A sheet of TiSeTe was studied in PET-OMat-S (machine-learned potential), where its mean in-plane Young's modulus of the sheet equals 44.09 N/m.
A 2D form of HfSSe was studied in PBEsol, where its mean in-plane Young's modulus of the sheet equals 74.26 N/m.
Within PBE, a 2D form of BN is found to have a mean in-plane Young's modulus of the sheet of 275.3 N/m.
A sheet of BaBi2Te4 was studied in PBEsol, where its mean in-plane Young's modulus of the sheet equals 56.64 N/m and its hole mass (harmonic mean over directions) equals 0.538 m_e.
A 2D form of PtS2 was studied in PBE, where its mean in-plane Young's modulus of the sheet equals 79.86 N/m.
A 2D form of PPbSe3 was studied in BLYP, where its mean in-plane Young's modulus of the sheet equals 17.24 N/m.
Within PBE+D3(BJ), a 2D form of BiI3 is found to have a mean in-plane Young's modulus of the sheet of 13.15 N/m.
Within PBE, a 2D form of S2V is found to have a mean in-plane Young's modulus of the sheet of 91.80 N/m and a largest spin moment on one atom of 0.882 μB.
Within PBE, a 2D form of O2Sn is found to have a mean in-plane Young's modulus of the sheet of 116.1 N/m.
A 2D form of Bi2GeS4 was studied in LDA, where its mean in-plane Young's modulus of the sheet equals 81.43 N/m.
Within PET-MAD-S 1.6 (machine-learned potential), a 2D form of SSeTi is found to have a mean in-plane Young's modulus of the sheet of 64.56 N/m.
Within vdW-DF-cx, a 2D form of GaSe is found to have a mean in-plane Young's modulus of the sheet of 71.02 N/m.
A 2D form of MoTaTe4 was studied in PET-MAD-S 1.6 (machine-learned potential), where its mean in-plane Young's modulus of the sheet equals 60.29 N/m.
A 2D form of Se2W was studied in GFN1-xTB (tight binding), where its mean in-plane Young's modulus of the sheet equals 106.7 N/m.
A 2D form of ordered In0.5Ga0.5Se was studied in PBE, where its mean in-plane Young's modulus of the sheet equals 53.58 N/m.
A 2D form of HfSe2 was studied in PBE, where its mean in-plane Young's modulus of the sheet equals 66.72 N/m.
A 2D form of ordered WSe1.5S0.5 was studied in PBEsol, where its mean in-plane Young's modulus of the sheet equals 131.3 N/m.
A sheet of WMoS4 was studied in PBE, where its mean in-plane Young's modulus of the sheet equals 131.2 N/m.
Within MACE-MPA-0 (machine-learned potential), a 2D form of SSeTa is found to have a mean in-plane Young's modulus of the sheet of 69.60 N/m.
Within PBEsol, a 2D form of AlBP2 is found to have a mean in-plane Young's modulus of the sheet of 82.21 N/m.
Within PET-OMat-S (machine-learned potential), a 2D form of As2PbSi is found to have a mean in-plane Young's modulus of the sheet of 62.89 N/m.
Within PBEsol, a sheet of PbI2 is found to have a mean in-plane Young's modulus of the sheet of 13.60 N/m.
Within MACE-MPA-0 (machine-learned potential), a 2D form of Se2Si is found to have a mean in-plane Young's modulus of the sheet of 74.59 N/m.
A 2D form of CdF2 was studied in PBEsol, where its mean in-plane Young's modulus of the sheet equals 39.32 N/m.
Within PBE, a 2D form of CdCl6Ge is found to have a mean in-plane Young's modulus of the sheet of 15.40 N/m.
A 2D form of BiInSe3 was studied in r2SCAN, where its mean in-plane Young's modulus of the sheet equals 71.30 N/m.
Within PBE+D4, a 2D form of ordered InSe0.5S0.5 is found to have a mean in-plane Young's modulus of the sheet of 52.31 N/m.
Within PET-MAD-S 1.6 (machine-learned potential), a 2D form of ordered In0.5Ga0.5Te is found to have a mean in-plane Young's modulus of the sheet of 48.88 N/m.
Within revPBE, a 2D form of Te2W is found to have a mean in-plane Young's modulus of the sheet of 83.16 N/m.
Within r2SCAN, a 2D form of Cl2P2SnZr is found to have a mean in-plane Young's modulus of the sheet of 38.28 N/m.
A 2D form of Se3Y2 was studied in PET-OMat-S+D3(BJ) (machine-learned potential), where its mean in-plane Young's modulus of the sheet equals 67.01 N/m.
A 2D form of PbSb2Te4 was studied in PBEsol, where its mean in-plane Young's modulus of the sheet equals 76.57 N/m.